Simulation summary

Compound	Case	Theory	Remark	Result
reaction Sc(MeCp)3* → Sc(MeCp)2* + (MeCp)* on Al/Sc-terminated Al3Sc(111)	-	RPBE//rev-vdW-DF2	only an estimate, as no saddle converged	activation energy from the adsorbed reactant 1.33 eV; apparent activation barrier, referenced to the gas-phase reactant 1.20 eV
decomposition of surface-bound NH2N to surface-bound NH2 and nitrogen adatom on Mo(110)	-	optB88-vdW//rev-vdW-DF2	the same calculation in rev-vdW-DF2 missed its lab check	activation energy from the adsorbed reactant 0.53 eV
scission of chain-like *C6 into *CCCCC and *C on the (0001) facet of Ru	chain-C6: a chain of bare carbon atoms	RPBE//rev-vdW-DF2	-	activation energy from the adsorbed reactant 1.08 eV
the reaction CH2CH* → CH2C* + H* on W(110)	-	optB88-vdW//rev-vdW-DF2	the same calculation in rev-vdW-DF2 missed its lab check	activation energy from the adsorbed reactant 0.66 eV
the reaction SiH2OCH(CH2N(CH3)2)(CH3)* → SiHOCH(CH2N(CH3)2)(CH3)* + H* on Ni/Si-terminated NiSi(111)	-	RPBE//rev-vdW-DF2	the barrier may be too low, as DFT didn't follow the whole path	activation energy from the adsorbed reactant 0.24 eV
the reaction Rh(cod)(Cp)* → Rh(cyclo[CCHCHCHCH])(cod)* + H* on Rh(111) precovered with 5.1 O per nm²	1.57 nm² cell, cod: 1,5-cyclooctadiene	RPBE//rev-vdW-DF2	the barrier may be too high, as the path starts above the reactants' lowest state; the reactant is unbound in this method, so this means little	activation energy from the adsorbed reactant 0.73 eV
AlH3Cl(a) → AlH2Cl(a) + H(a) on NiAl(110)-Al/Ni	-	r2SCAN+rVV10//rev-vdW-DF2	the same calculation in rev-vdW-DF2 missed its lab check	activation energy from the adsorbed reactant 0.05 eV
decomposition of surface-bound CHCHCHCCHO to surface-bound CHCHCHCCO and hydrogen adatom on Cu(111)	-	rev-vdW-DF2	this method missed its lab check	activation energy from the adsorbed reactant 0.94 eV
decomposition of surface-bound CH3CH(CH3)NC to surface-bound CH3CH(CH2)NC and hydrogen adatom on Ni(111)	-	RPBE//rev-vdW-DF2	-	activation energy from the adsorbed reactant 1.35 eV
splitting of chemisorbed CHNH into adsorbed CNH and a hydrogen adatom on Al-terminated Al3Ti(110)	-	rev-vdW-DF2	this method missed its lab check	activation energy from the adsorbed reactant 0.99 eV
the reaction NH2* → NH* + H* on Ir(111) precovered with 7.8 NH per nm²	1.03 nm² cell	rev-vdW-DF2	this method missed its lab check on clean surfaces' barriers; the barrier may be far too high, as the path may not begin at the reactant's lowest pose; the layer rearranges into a higher form than its reference, and a lower one may exist; the barrier may be too low, as DFT didn't follow the whole path	activation energy from the adsorbed reactant 1.69 eV; reverse barrier height, Eb,rev, from products at infinite separation on the surface 1.31 eV; transition-state destabilisation relative to the clean surface, both energies referenced to the gas (positive = less stable) 1.33 eV
elementary step *SiCl2OC(CH3)(CHC(CH3)(O)) → *SiClOC(CH3)(CHC(CH3)(O)) + *Cl on the Si termination of IrSi(011) (cell axes b < a < c)	-	RPBE//rev-vdW-DF2	-	activation energy from the adsorbed reactant 0.22 eV
reaction cyclo[CCHCHCHCHCH]* → CHCHCHCHCHC* on Ru/Si-terminated CsCl-type RuSi(110)	-	RPBE//rev-vdW-DF2	-	activation energy from the adsorbed reactant 1.55 eV
conversion of adsorbed CCHCHCHC to adsorbed CHCHCHC plus an adsorbed C atom on the (131) surface of C54-type TiSi2 (Si/Ti-terminated, a < b < c)	-	rev-vdW-DF2	this method missed its lab check	activation energy from the adsorbed reactant 1.74 eV
the reaction CH3C(C)NC* → CH2C(C)NC* + H* on Co/Si-terminated CoSi(100)	-	optB88-vdW//rev-vdW-DF2	the same calculation in rev-vdW-DF2 missed its lab check	activation energy from the adsorbed reactant 0.76 eV
loss of one F atom from adsorbed SiF2 to the surface, forming SiF* and F*, on Si-terminated MoSi2(112) in the tetragonal phase	-	RPBE//rev-vdW-DF2	the surface itself rearranges	activation energy from the adsorbed reactant 0.72 eV; apparent activation barrier, referenced to the gas-phase reactant -0.61 eV
splitting of chemisorbed CH3CH2CH3 into adsorbed CH3CH2CH2 and a hydrogen adatom on Si-terminated NbSi2(10-12)	-	RPBE//rev-vdW-DF2	the reactant is unbound in this method, so this means little	activation energy from the adsorbed reactant 1.51 eV
Mo(NH)Cl3* dissociation to MoCl3* + NH* on β-Mo2N(001) (Mo/N termination)	-	r2SCAN+rVV10//rev-vdW-DF2	the same calculation in rev-vdW-DF2 missed its lab check; the program warned about an electronic state; a much lower path may exist	activation energy from the adsorbed reactant 1.35 eV
fragmentation of surface-bound SiClN(CH3)2 into N(CH3)2 and SiCl adsorbates on ZrSi2(021) (Si as the terminating layer, unit cell edges c < a < b)	-	RPBE//rev-vdW-DF2	-	activation energy from the adsorbed reactant 0.40 eV
surface reaction AlH(CH2CHCH2)_ads → AlH_ads + CH2CHCH2_ads at the Al/Ir-terminated (110) surface of IrAl	-	rev-vdW-DF2	this method missed its lab check	activation energy from the adsorbed reactant 0.52 eV
NHN* dissociation into NH* and N* on the N-terminated ε-TaN(10-11) surface	-	RPBE//rev-vdW-DF2	-	activation energy from the adsorbed reactant 0.82 eV
dissociation of adsorbed Si3H8 to adsorbed SiH3SiH2 and SiH3 on Sc/Si-terminated ScSi(010) (c < a < b setting)	-	optB88-vdW//rev-vdW-DF2	the same calculation in rev-vdW-DF2 missed its lab check; it probably has a faster way to split	activation energy from the adsorbed reactant 0.05 eV; apparent activation barrier, referenced to the gas-phase reactant -2.17 eV
CH3NH* → CH3* + NH* on Si-terminated tetragonal WSi2(112)	-	rev-vdW-DF2	this method missed its lab check; the surface itself rearranges	activation energy from the adsorbed reactant 2.36 eV
CHCHCH(a) → CHCHC(a) + H(a) on TiN(100)-N/Ti	-	optB88-vdW//rev-vdW-DF2	the same calculation in rev-vdW-DF2 missed its lab check	activation energy from the adsorbed reactant 1.38 eV